Computed values

## Ag2ZnBr4 (space group Fd-3m, #227)
r2SCAN+rVV10 results
αV KT (r2SCAN, 300 K): 1.92 MPa/K